Calculations on tetragonal Cs1 Nb1 Se4 Tl2 (I-42m) with DFT-HSE06 yield a theoretical direct gap Eg^dir of 2.72 eV and a theoretical fundamental gap including spin–orbit effects of 2.59 eV.
Calculations on triclinic Cr1 F4 O2 V1 (P1) with r²SCAN+rVV10 yield a theoretical electronic band gap of 1.65 eV.
With DFT-PBE, we obtain for orthorhombic B3 Ta3 W1 (Cmcm) a density ρ of 14.93 g/cm^3, a formation energy with respect to competing phases of 23 meV/atom, a cohesive energy (E_coh) of 8.06 eV per atom and a DOS at EF of 0.24 per eV per atom.
With DFT-PBE, we obtain for Ta5As4 (I4/m) a formation energy from the elements of -0.52 eV per atom.
With DFT-r2SCAN, we obtain for AuCu3-type ScIn3 (Pm-3m) a formation energy from the elements of -0.40 eV per atom.
Calculations on rhombohedral Fe15 Ni1 (R-3m) with DFT-r2SCAN yield a formation energy from the elements of -0.02 eV per atom.
With DFT-r2SCAN, we obtain for tetragonal B2 Ca1 H8 (P-42m) a density ρ of 1.11 g/cm^3 and a formation energy with respect to competing phases of 34 meV/atom. In the lab, B2 Ca1 H8 (phase not stated) shows a density of 1.069 g/cm³.
Calculations on cubic Co4 Lu1 Mg1 (F-43m) (double counting: fixed, kelvin: 600) with PBEsol+DMFT at 600 K with a fixed double counting yield a relative DMFT spectral weight of the magnetic ions at the poorer gap edge (taken as 0 for no gap or a gap set by a wide band) of 0.0 %.
With DFT-r2SCAN, we obtain for La4Cu3ReO12 (R3m) a density ρ of 6.14 g/cm^3, a formation energy with respect to competing phases of 97 meV/atom and a cohesive energy (E_coh) of 5.87 eV per atom.
With DFT-PBE, we obtain for Mo an incompressibility of 262 GPa. Measurements on Mo (Im-3m) find a bulk modulus of 261.2 GPa (bcc, polycrystal, 298 K).
Calculations on orthorhombic Li5 O8 Ti3 (F222) with r²SCAN+U yield a density ρ of 3.57 g/cm^3 and a formation energy with respect to competing phases of 2 meV/atom.
With DFT-r2SCAN, we obtain for monoclinic Ca1 F5 Ti1 (C2/c) a formation energy from the elements of -3.90 eV per atom.
With r²SCAN+rVV10, we obtain for tetragonal Cd1 Sb2 (I4122) a density ρ of 6.27 g/cm^3, a formation energy with respect to competing phases of 20 meV/atom and a cohesive energy (E_coh) of 2.34 eV per atom.
With r²SCAN+rVV10, we obtain for monoclinic In3 Rb1 S5 (P2/m) a magnetization M of 0.00 Bohr magnetons per atom.
Calculations on hexagonal Nd(OH)3 (treated as non-magnetic) with r²SCAN+rVV10 yield a density ρ of 4.92 g/cm^3. In the lab, Nd(OH)3 (P63/m) shows a density of 4.88 g/cm³.
Calculations on orthorhombic As1 Br2 Li5 S4 (Amm2) with DFT-HSE06 yield an atomic volume of 20.5 A^3/atom.
With r²SCAN+rVV10, we obtain for rhombohedral Ag2 Br6 Tc1 (R-3) a max. atomic moment of 2.12 Bohr magnetons, a magnetization of 0.00 T and an energy of the lowest non-ferromagnetic order relative to the ferromagnetic state of -19 meV per magnetic atom.
With DFT-PBE, we obtain for SbSBr (Pnma) a formation energy from the elements of -0.45 eV per atom.
With r²SCAN+U, an upper bound, we obtain for CsFeO2 (Ima2) a polar well depth of 20.7 meV/atom and a barrier height ΔE for switching the polarization from +P to −P of 20.7 meV/atom.
Calculations on tetragonal B2 Ca1 S4 (I-4) with DFT-r2SCAN yield a magnetization M of 0.00 Bohr magnetons per atom.
Calculations on triclinic Ge1 K2 Li2 O4 (P-1) with DFT-r2SCAN yield a theoretical electronic band gap of 4.32 eV.
With DFT-r2SCAN, we obtain for orthorhombic B6 Ir1 W2 (Cmcm) a magnetization M of 0.00 Bohr magnetons per atom.
With r²SCAN+rVV10, we obtain for chalcopyrite NaPN2 (I-42d) a shear modulus of elasticity of 92 GPa and an elastic modulus (E) of 228 GPa.
With DFT-r2SCAN, we obtain for base-centered orthorhombic (BCO) TiNi a shear modulus of elasticity of 45 GPa and an elastic modulus (E) of 123 GPa. Experimentally, TiNi (austenite, Pm-3m) has a Young's modulus of 83 GPa. Experimentally, TiNi (phase not stated) has a shear modulus of 27 GPa (parent (austenite) phase).
Calculations on tetragonal O1 Se2 V2 (I4/mmm) with r²SCAN+rVV10 yield an atomic volume of 18.1 A^3/atom.
With DFT (LDA), we obtain for Nb3CN2 (P63/mcm) (compare: mixture) a V0 (LDA) of 10.41 A^3/atom and an E_f (LDA) of -1.223 eV per atom.
Calculations on monoclinic Ge1 Ni3 P2 (Cc) (treated as non-magnetic) with DFT-r2SCAN yield a density ρ of 6.80 g/cm^3, a cohesive energy (E_coh) of 4.51 eV per atom and a DOS at EF of 0.33 per eV per atom.
With DFT-PBE, we obtain for monoclinic Mn3 Na1 O6 (C2/m) an atomic volume of 12.8 A^3/atom.
With DFT-HSE06, we obtain for monoclinic Cd1 O24 Sr3 Ta8 (Pm) a magnetization M of 0.00 Bohr magnetons per atom.
With DFT-r2SCAN, we obtain for tetragonal La1 Pd2 Sn2 (P4/nmm) an atomic volume of 22.8 A^3/atom.
Calculations on HgAu2SnSe4 (I-4) with r²SCAN+rVV10 yield an atomic volume of 27.8 A^3/atom.
Calculations on orthorhombic Cs2 Mn3 S4 (Ibam) with r²SCAN+rVV10 yield a density ρ of 4.00 g/cm^3, a formation energy with respect to competing phases of -93 meV/atom and a cohesive energy (E_coh) of 4.04 eV per atom. When it is measured, the density is 3.86 g/cm³ (orthorhombic, single crystal, X-ray).